DFT-HSE06 predicts that an Al vacancy near the interface of pseudomorphic Al0.5Ga0.5N on GaN(0001) (1.0 Å into the Al0.5Ga0.5N from interface 2, the N face, (000-1), of GaN against Al0.5Ga0.5N, at a site bonded to 4 N) (remark: one site in one model) has a total spin moment in charge state -1 of 2 μ_B, a nearest N–N spacing across the vacancy for q = -1 of 3.45 angstrom and a maximum on-site spin moment from Hirshfeld partitioning, on N, charge state -1 of 0.73 μ_B. r²SCAN+rVV10 gives an isolated Cr adatom on Fe(100) (remark: this method missed its lab check on metal adatoms; functionals disagree on its spin) an adsorption energy referenced to the isolated gas-phase atom (negative if bound) of -2.792 eV. RPBE//r²SCAN+rVV10 gives the ligand transfer F* + Hhfac → hfac* + HF, which hands hfac to a top Al atom (originally bonded to 4 F and 2 O) on amorphous AlOF (1.39 nm² cell) (remark: not checked against measurements; one site of one small amorphous model; the starting site has a lower form) a reactant adsorption energy before reaction (negative means binding) of 0.08 eV and a ΔE (separated reactants → separated products) of 1.49 eV. DFT-PBEsol predicts that Co diffusion along the coincidence interface of Ru(0001) with β-Si3N4(0001) (commensurate 25:3 interface supercell, rotated 30°, Si3N4 strained 2.6%/2.6%) (remark: the same calculation in r2SCAN missed its lab check; an idealized interface) has a Q ∥ [2-1-10] (incl. any defect formation) of 3.32 eV, a Q ∥ [01-10] (incl. any defect formation) of 3.32 eV, a change in diffusion activation energy from bulk to boundary (direction of lowest activation energy) of -1.87 eV and a difference between grain-boundary and bulk activation energies plus segregation energy (lowest-barrier direction) of -2.68 eV.